Formula, Symmetry, Method, Remark, Formation energy per atom [eV/atom]
Be3CdS2Se2, No. 160, WC, doubtful: it includes the strain energy of another functional's geometry, -0.78
BeHgMnTe3, Imm2, MACE-MPA-0 (machine-learned potential), not the ground state, -0.17
CsTlTeSe4, No. 8, PBEsol, -, -0.39
chalcopyrite AgAlS2, No. 122, LDA, -, -0.87
Mg2RhIn3, No. 166, PBEsol, -, -0.15
LaMoN3, No. 26, PET-OMat-S+D3(BJ) (machine-learned potential), doubtful: it relaxed to a cell whose proportions differ from the given one's by over 8%, -1.08
BaMgHfSe4, No. 125, r2SCAN+SOC, doubtful: it includes the strain energy of another functional's geometry, -1.69
hR24-WB3, -, r2SCAN, -, -0.31
Sc2CrN3, No. 139, r2SCAN, not the ground state, -1.70
GaAlB2P4, Cm, RPA@r2SCAN, -, -0.40
Sn2Ge2Se2STe, No. 6, r2SCAN, doubtful: it includes the strain energy of another functional's geometry, -0.25
Sc3ZnS, No. 221, PET-OMAD-S (machine-learned potential), -, -0.73
Ag2ZnGeSe3S, No. 8, PBEsol, -, -0.29
Hf3Se4Te2, P-3m1, r2SCAN+rVV10, -, -1.35
Sr2GeO4, No. 139, LDA, doubtful: it includes the strain energy of another functional's geometry, -2.81
Cs2Rb2AuI3, No. 65, WC, -, -1.43